Computed values

C15 ZrV2 (Fd-3m), -3.6% (001) biaxial strain, out-of-plane dimension fixed / AM05 / computed band gap 0.00 eV; vs lab value: unstrained ZrV2 (Fd-3m): band gap = 0 eV (a metal, no gap)
trigonal Si3Ge2Sn (P3m1) / DFT-LDA / volume 22.3 Å³ per atom
hexagonal ordered InGa0.5Al0.5S3 (P-6m2) / DFT-LDA / electron effective mass 0.10 electron masses
Cd4S3Se (Pmm2), +1.6% biaxial strain in the (001) plane, other dimensions held / Stillinger-Weber (force field) / lowest optical phonon at the zone centre (negative if imaginary) 85.27 cm⁻¹
FeN (P63/mmc) / DFT-LDA / magnetic moment 0.84 μB per atom
HfZr2TiO8 (P2), +2.25% shear strain between [010] and [001] / GW (G0W0@PBE) / computed band gap 4.72 eV
tetragonal ordered Ba0.5Ca0.5HfO3 (P4/mmm), at the lattice parameters of BaPbHf2O6 / SevenNet-0 (machine-learned potential) (remark: without LO-TO splitting) / highest zone-center phonon 764 cm⁻¹
TlAl2CP (P4mm) / rev-vdW-DF2 / lowest optical phonon at the zone centre (negative if imaginary) 67.17 cm⁻¹
trigonal Mg2PBr (P3m1), -3.6% (0001) biaxial strain, out-of-plane dimension fixed / DFT (PBE) / energy relative to the unstrained cell 24.93 meV/atom / mean in-plane stress, positive in tension -5.066 GPa
rhombohedral AgSbTi2O6 (R3) / LDA+U (remark: doubtful: it relaxed to a cell whose proportions differ from the given one's by over 8%) / volume 12.4 Å³ per atom
orthorhombic Mg2H2GeO5 (Imm2), +3% shear deformation between [010] and [001] / DFT (PBEsol) / computed smallest direct gap 3.849 eV
hexagonal Hf2Zr3Pb (P-6m2) / PET-OMat-S (machine-learned potential) / shear modulus (Hill average) 43.89 GPa / Young's modulus (Hill average) 113.8 GPa / elastic constant C11 152.8 GPa / elastic constant C12 74.36 GPa / elastic constant C13 50.10 GPa / elastic constant C33 186.2 GPa